Calculated properties

At the r2SCAN+rVV10 level, ZnI2 (I-42d) shows a change of the mean refractive index with pressure of 73.89 10⁻³ per GPa, a largest stress-optic coefficient of 47.1 per TPa, a largest acousto-optic figure of merit for longitudinal sound of 118.49 10⁻¹⁵ s³/kg and a largest Brillouin figure n⁷p²/ρv of 1046.5 10⁻⁹ m² s/kg.
At the r2SCAN+rVV10 level, TlZnMoO5H (Pnma) shows a change of the mean refractive index with pressure of 20.20 10⁻³ per GPa, a largest stress-optic coefficient of 10.35 per TPa, a largest acousto-optic figure of merit for longitudinal sound of 34.53 10⁻¹⁵ s³/kg and a largest Brillouin figure n⁷p²/ρv of 811 10⁻⁹ m² s/kg.